Computed values

As₃BiIn₄ (space group P4̄3m, #215) | r2SCAN | lowest optical phonon frequency at Γ (imaginary shown as negative) 40.50 cm^-1